DFT results

1. Ag2Cr3TaS8 in R-3m, neutral Cr vacancy (VCr), supercell size: 28 atoms, reference: pure elements: DFT-r2SCAN formation energy E_f 4.58 eV
2. TaCo8 in I4/mmm, neutral Co vacancy (VCo) (next to 11 Co and 1 Ta), supercell of 27 atoms, under tantalum-rich conditions: DFT-r2SCAN formation energy E_f 1.65 eV
3. AuGa5Te8 in P-42m, neutral Li interstitial, 28-atom cell, from the pure elements: DFT (LDA) (remark: doubtful: it includes the strain energy of another functional's geometry) formation energy E_f -0.91 eV
4. Mg15Si in P-6m2, neutral Mg vacancy (VMg) (site 5 of 5), supercell of 48 atoms, under silicon-rich conditions: AM05 (remark: doubtful: it includes the strain energy of another functional's geometry) formation energy E_f 0.86 eV
5. Mo8P5 in Pm, neutral Mo vacancy (site 5 of 8), 26-atom cell, Mo-rich: SG4 (remark: doubtful: it includes the strain energy of another functional's geometry) formation energy E_f 1.80 eV
6. CaScPt2Al in I-4m2, neutral antisite Al on the Ca sublattice (AlCa), supercell size: 25 atoms, reference: pure elements: DFT-r2SCAN formation energy E_f 1.62 eV
7. NbWIr6 in P-6m2, neutral Ir vacancy (VIr) (site 1 of 2), supercell size: 24 atoms, reference: pure elements: DFT-HSE06 (remark: doubtful: it includes the strain energy of another functional's geometry) formation energy E_f 3.21 eV
8. Nb3Te2 in I4/mmm, neutral Nb vacancy (VNb) (9-fold site), supercell of 25 atoms, under tellurium-rich conditions: vdW-DF3-opt1 (remark: doubtful: it includes the strain energy of another functional's geometry) formation energy E_f 1.52 eV
9. Hf2Se3Te in Cm, neutral Hf vacancy (VHf) (next to 6 Se), supercell size: 36 atoms, reference: pure elements: rVV10 formation energy E_f 5.47 eV
10. InGa3As2Sb2 in C2, neutral antisite In on the As sublattice (InAs), supercell size: 32 atoms, reference: pure elements: PET-OMAD-S (machine-learned potential) formation energy E_f 1.80 eV
11. Sc4PAsSb2 in P2/m, neutral native As interstitial (As_i), supercell size: 32 atoms, reference: pure elements: SevenNet-l3i5 (machine-learned potential) formation energy E_f 0.87 eV
12. Ta6GaSb in Pm-3, neutral Ta vacancy (VTa), supercell size: 32 atoms, reference: pure elements: DFT-PBEsol formation energy E_f 2.13 eV
13. Sr2Pt4AlGe3 in P-4m2, neutral Ge vacancy (VGe) (5-fold site), supercell size: 30 atoms, reference: pure elements: DFT-r2SCAN formation energy E_f 1.77 eV
14. In3AsSb2 in P3m1, neutral Sb vacancy (VSb) (site 4 of 4), supercell size: 36 atoms, reference: pure elements: MS0 (remark: doubtful: it includes the strain energy of another functional's geometry) formation energy E_f 2.38 eV
15. BaRu2BP in I4mm, neutral Ba vacancy (VBa), supercell size: 25 atoms, reference: pure elements: PET-OMAD-S (machine-learned potential) formation energy E_f 3.32 eV
16. Sn2Si2Ge3 in P1, neutral Si vacancy (VSi) (site 2 of 4), supercell size: 42 atoms, reference: pure elements: DFT-r2SCAN (remark: doubtful: it includes the strain energy of another functional's geometry) formation energy E_f 1.71 eV
17. NbMo3S7Se in Cm, neutral S vacancy (site 2 of 7), 24-atom cell, from the pure elements: DFT-r2SCAN (remark: doubtful: it includes the strain energy of another functional's geometry) formation energy E_f 3.15 eV
18. PdTe in R3m, neutral Pd vacancy, 30-atom cell, Te-rich: DFT-PBEsol formation energy E_f 0.23 eV
19. YMnSi in Pnma, neutral antisite Si on the Mn sublattice (SiMn), supercell size: 24 atoms, reference: pure elements: DFT-r2SCAN formation energy E_f 0.44 eV
20. Y8SiSe3S4 in R-3m, neutral native Y interstitial (Y_i), supercell size: 32 atoms, reference: pure elements: DFT-HSE06 (remark: doubtful: it includes the strain energy of another functional's geometry) formation energy E_f 5.81 eV
21. Nb4InTe4Se4 in F-43m, neutral Nb vacancy (VNb), supercell size: 52 atoms, reference: pure elements: WC (remark: doubtful: it includes the strain energy of another functional's geometry) formation energy E_f 2.70 eV
22. In7GaTe3Se5 in P3m1, neutral Se vacancy (VSe) (site 3 of 5), supercell size: 48 atoms, reference: pure elements: HSE06+D3(BJ) (remark: doubtful: it includes the strain energy of another functional's geometry) formation energy E_f 3.08 eV
23. CrOF3 in P41, neutral F vacancy (site 2 of 3), 40-atom cell, from the pure elements: rVV10 (remark: doubtful: it includes the strain energy of another functional's geometry) formation energy E_f 3.01 eV
24. Pd7Ag6 in R-3m, neutral Ag vacancy (VAg) (8-fold site), supercell of 52 atoms, under palladium-rich conditions: DFT-r2SCAN formation energy E_f 1.15 eV